DFT results

Within rev-vdW-DF2, MoCl$_{5}$* + AlH$_{2}$* → MoCl$_{4}$* + AlH$_{2}$Cl* on Mo(110) (remark: this method puts whole depositions too far uphill) is found to have a reaction energy (each species adsorbed separately) of -1.14 eV.